{"formula": "SrIrCuZn", "sg": "R3m", "xc": "HSE06", "average DOS within approximately ±0.2 eV of the Fermi level [states/eV per atom]": 0.334, "mean Fermi velocity ⟨vF⟩ [10⁵ m/s]": 6.466}
{"formula": "Au5Ag", "sg": "Cmmm", "xc": "SOGGA", "average DOS within approximately ±0.2 eV of the Fermi level [states/eV per atom]": 0.303}
{"formula": "MgScRhZn", "sg": "F-43m", "case": "(110) facet, 11.3 Å thick film", "xc": "PBEsol", "average DOS within approximately ±0.2 eV of the Fermi level [states/eV per atom]": 0.718}
{"formula": "Sc5As4Se", "sg": "Immm", "case": "(010) facet, 5.4 Å thick film", "xc": "r²SCAN+SOC", "average DOS within approximately ±0.2 eV of the Fermi level [states/eV per atom]": 0.367}
{"formula": "Ti2MnFe", "sg": "P4/mmm", "case": "(110) facet, 4.1 Å thick film", "xc": "r²SCAN", "remark": "doubtful", "average DOS within approximately ±0.2 eV of the Fermi level [states/eV per atom]": 0.993, "DOS spin polarization near EF [%]": -40.16, "largest local spin magnetic moment μ_spin [Bohr magnetons]": 3.266}
{"formula": "IrCuAl2", "sg": "Cmme", "case": "(110) facet, 8.6 Å thick film", "xc": "PBEsol", "average DOS within approximately ±0.2 eV of the Fermi level [states/eV per atom]": 0.386}
{"formula": "PdCo2Ge2", "sg": "P4/mbm", "case": "(100) surface, 10.2 Å film", "xc": "PBEsol", "average DOS within approximately ±0.2 eV of the Fermi level [states/eV per atom]": 0.726, "DOS spin polarization near EF [%]": -12.22, "largest local spin magnetic moment μ_spin [Bohr magnetons]": 1.008}
{"formula": "YRhIn", "sg": "P-62m", "case": "(10-10) facet, 6.4 Å thick film", "xc": "LDA", "remark": "doubtful", "average DOS within approximately ±0.2 eV of the Fermi level [states/eV per atom]": 0.654}
{"formula": "TaV2Ru", "sg": "F-43m", "case": "(110) facet, 4.3 Å thick film", "xc": "TM", "remark": "doubtful", "average DOS within approximately ±0.2 eV of the Fermi level [states/eV per atom]": 1.056}
{"formula": "MoReS3Te", "sg": "Pm", "case": "2D form, 5 ML", "xc": "r²SCAN+D3(BJ)", "remark": "doubtful: the cells may differ in a second way, such as a distortion that only some of them made, so their differences needn't come from the stated change", "average DOS within approximately ±0.2 eV of the Fermi level [states/eV per atom]": 0.614}
{"formula": "NbIr3", "sg": "P63/mmc", "xc": "rev-vdW-DF2", "average DOS within approximately ±0.2 eV of the Fermi level [states/eV per atom]": 0.378}
{"formula": "V3Mo", "sg": "Cmcm", "case": "(001) surface, 8.6 Å film", "xc": "vdW-DF3-opt2", "average DOS within approximately ±0.2 eV of the Fermi level [states/eV per atom]": 1.199}
{"formula": "V2Mo", "sg": "I4/mmm", "xc": "r²SCAN", "average DOS within approximately ±0.2 eV of the Fermi level [states/eV per atom]": 1.179, "mean Fermi velocity ⟨vF⟩ [10⁵ m/s]": 4.011}
{"formula": "Ru2CoNi2Al3", "sg": "R3m", "case": "(11-20) facet, 10.2 Å thick film", "xc": "PBEsol", "average DOS within approximately ±0.2 eV of the Fermi level [states/eV per atom]": 0.877, "DOS spin polarization near EF [%]": -32.26, "largest local spin magnetic moment μ_spin [Bohr magnetons]": 1.778}
{"formula": "Ta5Co", "sg": "C2/m", "case": "(100) facet, 9.6 Å thick film", "xc": "HSE06", "remark": "doubtful: the cells may be in different spin or electronic states, so their differences needn't come from the stated change", "average DOS within approximately ±0.2 eV of the Fermi level [states/eV per atom]": 0.586}
{"formula": "Sc2MoSi2", "sg": "P4/mbm", "case": "(100) facet, 6.7 Å thick film", "xc": "MS1", "average DOS within approximately ±0.2 eV of the Fermi level [states/eV per atom]": 0.917}
{"formula": "CaRhSb2", "sg": "R3m", "case": "(11-20) facet, 6.4 Å thick film", "xc": "r²SCAN", "average DOS within approximately ±0.2 eV of the Fermi level [states/eV per atom]": 0.484}
{"formula": "Au8ZnAl2", "sg": "P-1", "case": "(100) facet, 9.0 Å thick film", "xc": "HSE06", "remark": "doubtful: the cells may differ in a second way, such as a distortion that only some of them made, so their differences needn't come from the stated change", "average DOS within approximately ±0.2 eV of the Fermi level [states/eV per atom]": 0.233}
{"formula": "TaSn4S5Se5", "sg": "Cm", "case": "2D form, layer count 1", "xc": "LDA", "average DOS within approximately ±0.2 eV of the Fermi level [states/eV per atom]": 0.116}
{"formula": "Co2Ag2Cu", "sg": "C2/m", "xc": "optPBE-vdW", "average DOS within approximately ±0.2 eV of the Fermi level [states/eV per atom]": 1.132, "DOS spin polarization near EF [%]": -72.83, "largest local spin magnetic moment μ_spin [Bohr magnetons]": 1.611}
{"formula": "Zr2Nb", "case": "(100) thin film, ca. 8 Å thick, outermost niobium exchanged for tantalum", "xc": "v2-sregTM", "average DOS within approximately ±0.2 eV of the Fermi level [states/eV per atom]": 1.456}
{"formula": "Ti5In", "sg": "Cmmm", "case": "(010) surface, 12.5 Å film", "xc": "HSE06", "average DOS within approximately ±0.2 eV of the Fermi level [states/eV per atom]": 1.005}
{"formula": "Nb2Mo3", "sg": "C2/m", "case": "(100) facet, 12.9 Å thick film", "xc": "PBEsol", "average DOS within approximately ±0.2 eV of the Fermi level [states/eV per atom]": 0.678}
{"formula": "Cu2Sn3", "sg": "P6_3/mmc", "case": "(0001) facet, 18.8 Å thick film", "xc": "BEEF-vdW", "average DOS within approximately ±0.2 eV of the Fermi level [states/eV per atom]": 0.388}